| Compound | System | Functional | Remark | Result |
|---|---|---|---|---|
| clean tungsten (110) surface | reaction Ru(EtCp)2 → C14H17Ru* + H* (by C-H scission; Ru(EtCp)2 = bis(ethylcyclopentadienyl)ruthenium) at a full inhibitor layer of butylphosphonic acid (bound by BuPO3H2 → PC4H10O3* + ½ H2; 5.4 per nm²), less one molecule per cell,, 1.48 nm² cell, gas at 10 Pa | transition-state theory on rev-vdW-DF2//r2SCAN+rVV10 | not checked against measurements; an unconfirmed saddle; the reference layer relaxed to a lower form; with estimated vibrations | E$_{a}$(from adsorbed state, 250 °C) in the Arrhenius rate law 1.88 eV; log10 of the rate constant from the adsorbed state in s⁻¹ at 250 °C -5.5; log10(k$_{rev}$/s⁻¹) at 250 °C 9.2; log10 of the reaction probability at 250 °C -20.0 |
| clean ruthenium (0001) surface | reaction IiPr → C9H15N2* + H* (by C-H scission; IiPr = 1,3-diisopropylimidazol-2-ylidene), 1.01 nm² cell, gas at 10 Pa | transition-state theory on optB88-vdW//r2SCAN+rVV10 | r2SCAN+rVV10 missed its lab check on sticking probabilities; crowded by its periodic images | E$_{a}$(from adsorbed state, 250 °C) in the Arrhenius rate law 0.60 eV; log10 of the rate constant from the adsorbed state in s⁻¹ at 250 °C 7.4; log10(k$_{rev}$/s⁻¹) at 250 °C 6.9; log10 of the reaction probability at 250 °C 0.0 |
| amorphous Si3N4 with 4.3 NH2 and 4.3 NH per nm² | reaction N-H* + Ru(EtCp)2 → N-Ru(EtCp)* + EtCpH (Ru(EtCp)2 = bis(ethylcyclopentadienyl)ruthenium) at a full inhibitor layer of HCOOH (bound by HCOOH + NH2* → CHO2* + NH3; 4.3 per nm²), less one molecule per cell,, 1.16 nm² cell, gas at 10 Pa | transition-state theory on HSE06-D3(BJ)//r2SCAN+rVV10 | not checked against measurements; an unconfirmed saddle; crowded by its periodic images; its edge-sharing tetrahedra may be unusually reactive; one patch of a glass that a learned potential made; the slab has a lower form; with estimated vibrations | E$_{a}$(from adsorbed state, 250 °C) in the Arrhenius rate law 2.96 eV; log10 of the rate constant from the adsorbed state in s⁻¹ at 250 °C -15.5 |
| amorphous Ta$_{2}$O$_{5}$ with 4.7 OH per 100 Å² of surface | reaction C6H6N* + H2 → aniline + H* at a full inhibitor layer of aniline (bound by aniline + OH* → C6H6N* + H2O; 3.9 per nm²), 1.27 nm² cell, gas at 10 Pa | transition-state theory on rev-vdW-DF2//r2SCAN+rVV10 | r2SCAN+rVV10 missed its lab check on layers' densities and losses; one patch of a glass that a learned potential made; the slab has a lower form | E$_{a}$(from adsorbed state, 250 °C) in the Arrhenius rate law 1.22 eV; log10 of the rate constant from the adsorbed state in s⁻¹ at 250 °C -0.3; log10(k$_{rev}$/s⁻¹) at 250 °C 10.2; log10 of the reaction probability at 250 °C -14.8 |
| amorphous HfO$_{2}$ surface with 6.7 F atoms per nm² | reaction F* + aniline → NHPh* + HF, 1.19 nm² cell, gas at 10 Pa | transition-state theory on optB88-vdW//r2SCAN+rVV10 | r2SCAN+rVV10 missed its lab check on sticking probabilities; includes a rearrangement of the surface; one patch of a glass that a learned potential made; the slab has a lower form | E$_{a}$(from adsorbed state, 250 °C) in the Arrhenius rate law 2.15 eV; log10 of the rate constant from the adsorbed state in s⁻¹ at 250 °C -8.1 |
| SiOCH model surface of methylated a-SiO$_{2}$ (2.8 Si-CH$_{3}$/nm², 1.4 OH/nm²) | reaction O-H* + Ta(NMe2)5 → O-Ta(NMe2)4* + HNMe2 (Ta(NMe2)5 = pentakis(dimethylamido)tantalum) at a full inhibitor layer of acetic acid (bound by AcOH + OH* → C2H3O2* + H2O; 0.7 per nm²), 1.45 nm² cell, gas at 10 Pa | transition-state theory on rev-vdW-DF2//r2SCAN+rVV10 | not checked against measurements; one patch of a glass that a learned potential made; the slab may have a lower form; with estimated vibrations | E$_{a}$(from adsorbed state, 250 °C) in the Arrhenius rate law 0.81 eV; log10 of the rate constant from the adsorbed state in s⁻¹ at 250 °C 6.0; log10(k$_{rev}$/s⁻¹) at 250 °C 5.1; log10 of the reaction probability at 250 °C -9.2 |
| F/TiN(111) (1 ML, adsorbed at the next-layer N sites) | reaction Mo(CO)6 → Mo(CO)5* + CO, 0.93 nm² cell, gas at 10 Pa | transition-state theory on r2SCAN+rVV10 | this method missed its lab check on sticking probabilities; the saddle may be that of another motion | E$_{a}$(from adsorbed state, 250 °C) in the Arrhenius rate law 1.58 eV; log10 of the prefactor of the reaction from the adsorbed state in s⁻¹ at 250 °C 14.0; log10 of the rate constant from the adsorbed state in s⁻¹ at 250 °C -1.2; log10(k$_{rev}$/s⁻¹) at 250 °C 8.1; log10 of the reaction probability at 250 °C -14.8 |
| amorphous Al$_{2}$O$_{3}$ with 7.2 OH per 100 Å² of surface | reaction [C6H6N]* + MoOF4 → F* + [C6H6N]MoOF3 at a full inhibitor layer of aniline (bound by aniline + OH* → C6H6N* + H2O; 4.5 per nm²), 1.11 nm² cell, gas at 10 Pa | transition-state theory on r2SCAN+rVV10 | not checked against measurements; from a constrained structure, not a true saddle; one patch of a glass that a learned potential made; the slab has a lower form; the top may be a constrained point on the way into the layer; with estimated vibrations | E$_{a}$(from adsorbed state, 400 °C) in the Arrhenius rate law 0.81 eV; log10 of the prefactor of the reaction from the adsorbed state in s⁻¹ at 400 °C 12.2; log10 of the rate constant from the adsorbed state in s⁻¹ at 400 °C 6.1; log10 of the reaction probability at 400 °C -7.4 |
| amorphous TiO$_{2}$ with 4.1 OH per 100 Å² of surface | reaction O-[C3H9Si]* + MoCl5 → O-MoCl4* + [C3H9Si]Cl at a full inhibitor layer of (dimethylamino)trimethylsilane (bound by SiMe3(NMe2) + H* → SiC3H9* + C2H7N; 3.4 per nm²), 1.46 nm² cell, gas at 10 Pa | transition-state theory on r2SCAN+rVV10 | not checked against measurements; a surface atom is drawn up, over an unknown barrier; an unconfirmed saddle; one patch of a glass that a learned potential made; other bonds change too; with estimated vibrations | E$_{a}$(from adsorbed state, 400 °C) in the Arrhenius rate law 0.80 eV; log10 of the prefactor of the reaction from the adsorbed state in s⁻¹ at 400 °C 11.5; log10 of the rate constant from the adsorbed state in s⁻¹ at 400 °C 5.5; log10(k$_{rev}$/s⁻¹) at 400 °C 7.4; log10 of the reaction probability at 400 °C -8.2 |
| amorphous WO$_{3}$ slab with a surface OH density of 4.1 per nm², modeling the native oxide on tungsten | reaction EtOH → OEt* + H* (by O-H scission; EtOH = ethanol), 1.46 nm² cell, gas at 10 Pa | transition-state theory on optB88-vdW//r2SCAN+rVV10 | r2SCAN+rVV10 missed its lab check on sticking probabilities; one patch of a glass that a learned potential made; with estimated vibrations | E$_{a}$(from adsorbed state, 250 °C) in the Arrhenius rate law 1.02 eV; log10 of the rate constant from the adsorbed state in s⁻¹ at 250 °C 3.7; log10(k$_{rev}$/s⁻¹) at 250 °C 5.4; log10 of the one-way (forward) rate per site in s⁻¹ at 250 °C, with no reverse reaction -1.1 |
| H/4H-SiC(0001) (one H on every first-layer Si) | reaction Si-H* + BuSH → Si-SBu* + H2 (BuSH = butanethiol), 0.98 nm² cell, gas at 10 Pa | transition-state theory on optB88-vdW//r2SCAN+rVV10 | r2SCAN+rVV10 missed its lab check on sticking probabilities; on the hexagonally stacked one of this polytype's two terraces | E$_{a}$(from adsorbed state, 250 °C) in the Arrhenius rate law 2.18 eV; log10 of the rate constant from the adsorbed state in s⁻¹ at 250 °C -9.2; log10(k$_{rev}$/s⁻¹) at 250 °C -13.4; log10 of the reaction probability at 250 °C -21.8 |
| AlN(0001), with NH2 on three in four of the top Al atoms and NH3 on the rest | reaction NH2* + aniline → NHPh* + NH3, 1.00 nm² cell, gas at 10 Pa | transition-state theory on rev-vdW-DF2//r2SCAN+rVV10 | this method missed its lab check on sticking probabilities; a higher saddle may lie on the way; the polar slab has an unscreened field; the saddle may be that of another motion | E$_{a}$(from adsorbed state, 250 °C) in the Arrhenius rate law 1.74 eV; log10 of the rate constant from the adsorbed state in s⁻¹ at 250 °C -4.8; log10(k$_{rev}$/s⁻¹) at 250 °C 4.2; log10 of the reaction probability at 250 °C -17.1 |
| bare Cu(111) | reaction Hf(NMe2)4 → C8H23HfN4* + H* (by C-H scission; Hf(NMe2)4 = tetrakis(dimethylamido)hafnium) at a full inhibitor layer of CF3COOH (bound by CF3COOH → C2O2F3* + ½ H2; 6.1 per nm²), less one molecule per cell,, 1.48 nm² cell, gas at 10 Pa | transition-state theory on r2SCAN+rVV10 | not checked against measurements; with estimated vibrations | E$_{a}$(from adsorbed state, 250 °C) in the Arrhenius rate law 0.54 eV; log10 of the prefactor of the reaction from the adsorbed state in s⁻¹ at 250 °C 13.1; log10 of the rate constant from the adsorbed state in s⁻¹ at 250 °C 7.9; log10(k$_{rev}$/s⁻¹) at 250 °C 4.1; log10 of the reaction probability at 250 °C -4.0 |
| bare Mo(110) | reaction MoCl5 → MoCl5* (between the inhibitors) at a full inhibitor layer of 1-octanethiol (bound by OctSH → C8H17S* + ½ H2; 5.9 per nm²), less one molecule per cell,, 1.54 nm² cell, gas at 10 Pa | transition-state theory on optB88-vdW//r2SCAN+rVV10 | not checked against measurements; each molecule is taken to wait as the bound ion; from a constrained structure, not a true saddle; the adsorbed precursor is ionized, so this holds only at about one per cell; the inhibitors move aside, over an unknown barrier; the reference layer relaxed to a lower form; the top may be a constrained point on the way into the layer; with estimated vibrations | E$_{a}$(from adsorbed state, 400 °C) in the Arrhenius rate law 1.18 eV; log10 of the rate constant from the adsorbed state in s⁻¹ at 400 °C 3.4 |